First-principles data

At the DFT (PBEsol) level, Cd6MgHg5S6Te6 in P31m shows a ΔH_mix relative to CdHgSTe (P3m1) and CdMgSTe (P3m1) of 16.78 meV/atom.